Task: estimate the r2SCAN result for Mn3V3O8 (C2/m).
Answer: E_f -2.37 eV per atom

Q: What does r2SCAN+rVV10 give for monoclinic HgB2S4 (P2_1/c, #14)?
A: The E_f is -0.40 eV per atom.

Q: What does r2SCAN+rVV10 give for SrEu(CO3)2 (Pm)?
A: The E_f is -2.46 eV per atom.

Q: What does r2SCAN+D4 give for monoclinic As4S7 (Cm, #8)?
A: The E_f is 0.03 eV per atom.